Formula  Symmetry  Case  Method  Result
rocksalt TiN  Fm-3m, no. 225  +1% biaxial strain in the (110) plane  MEAM (force field)  energy relative to the unstrained structure 3.802 meV per atom; mean biaxial stress (tension positive) 6.272 GPa
19H-SiC  -  +4.5% uniaxial strain along [0001]  Tersoff (force field)  energy relative to the unstrained structure 33.21 meV per atom; uniaxial stress σ (positive in tension) 22.75 GPa
W3MoO12  Pmm2, no. 25  +2.4% uniaxial strain along [010]  PET-OMAD-S (machine-learned potential)  energy relative to the unstrained structure 4.947 meV per atom; uniaxial stress σ (positive in tension) 4.841 GPa
Sr2ZrRuO6  I4/m, no. 87  -2.4% biaxial strain in the (100) plane, other dimensions held  MACE-MPA-0 (machine-learned potential)  energy relative to the unstrained structure 18.55 meV per atom; mean biaxial stress (tension positive) -9.673 GPa
Ta3NbS7Se  P3m1, no. 156  -3% biaxial strain in the (0001) plane  PBE+D3(BJ)  energy relative to the unstrained structure 28.15 meV per atom; mean biaxial stress (tension positive) -8.297 GPa
K4ZnP2  C2221, no. 20  +4.5% biaxial strain in the (001) plane  PET-OMAD-S+D3(BJ) (machine-learned potential)  energy relative to the unstrained structure 15.51 meV per atom; mean biaxial stress (tension positive) 1.807 GPa
Ge3Sn  C2/m, no. 12  +4.5% shear strain between [001] and [010]  GFN1-xTB (tight binding)  energy relative to the unstrained structure 4.563 meV per atom; tangential stress 1.140 GPa
MnCo  R-3m, no. 166  -1% uniaxial strain along [11-20]  MEAM (force field)  energy relative to the unstrained structure 0.659 meV per atom; uniaxial stress σ (positive in tension) -1.861 GPa